crystal  case  method  remark  Fermi-level-referenced Si 2p binding energy (calibrated with one measured line) [eV]
Pt(111)/monoclinic HfO2(010)/Pt(111) stack  added Si atom (bonded to 5 O at 1.68 to 1.79 Å; 3.2 Å into the monoclinic HfO2(010) from the electrode's outer plane) at Si on Hf's site (3.2 Å into the monoclinic HfO2(010) from the electrode's outer plane) in a stack  PBEsol ΔSCF on r²SCAN geometries  atoms' shifts narrowly missed their lab check; one small model of the interface; atoms move off their sites; the oxide's binding energies are probably too high  102.22